[GGA-PBEsol] inverse perovskite Ba3SiO, (001) facet, 11.1 Å film: surface energy γ = 0.47 J/m2
[GGA-PBEsol] Ti2MoRh9 [P4/mmm], neutral Rh vacancy (site 3 of 4), 48-atom cell: density of states within about 0.4 eV of the Fermi energy = 0.757 states/eV per atom
[rMS-RPBEl] Cu4Pt7 [P-1], (010) facet, 13.8 Å film: density of states within about 0.2 eV of the Fermi energy = 1.007 states/eV per atom
[r2SCAN+D3(BJ)] W4Te7S [Pm]: average volume per atom = 25.1 Å³/atom